First-principles data

HSE06-D3(BJ)//r²SCAN+rVV10 with a CCSD(T) cluster correction run on amorphous SiO2 with 4.1 × 10¹⁴ Si-CH3 groups/cm², etch step (*O)3Si(CH3) + HF(g) + NH3(g) → (*O)2SiF(CH3) + *OH + NH3(g) (HF breaking the Si-O back bond, with NH3 as the proton's relay), at the silicon atom originally bound to oxygen at 1.61, 1.64 and 1.66 Å and to carbon at 1.84 Å, with the 1.66 Å bond being cleaved, 1.45 nm² slab model (remark: not checked against measurements; a better way to the gas may need less; may include the release of crowding strain; one patch of a glass that a learned potential made; one site of one small amorphous model) finished: desorption energy of the gas-phase product = 0.68 eV